DFT-PBEsol predicts that AgCo₂Ge [Fm3̄m] (lattice fixed to that of LiCo₂Ge) has a magnetic moment per atom of 0.00 Bohr magnetons per atom.
DFT-PBEsol gives TiTaCu₂ [P4/mmm] (lattice fixed to that of TiTaRu₂) a magnetic moment per atom of 0.10 Bohr magnetons per atom.
DFT-PBEsol predicts that Ti₂AgAl [I4/mmm] (lattice fixed to that of Ti₂CuAl) has a magnetic moment per atom of 0.00 Bohr magnetons per atom.
DFT-PBEsol predicts that HfNiGe [F4̄3m] (lattice fixed to that of HfNiSn) has a magnetic moment per atom of 0.00 Bohr magnetons per atom.
TPSS predicts that cubic VFeSb (lattice fixed to that of NbFeSb) has a magnetic moment per atom of 0.00 Bohr magnetons per atom.
DFT-PBE predicts that NiSb [P6₃/mmc] (lattice fixed to that of NiAs) has a magnetic moment per atom of 0.00 Bohr magnetons per atom.
DFT-PBEsol gives NiSe [P63/mmc] (on the lattice of NiS) a magnetic moment per atom of 0.00 Bohr magnetons per atom.
DFT-PBEsol gives FeAg [P4/mmm] a magnetic moment per atom of 1.41 Bohr magnetons per atom.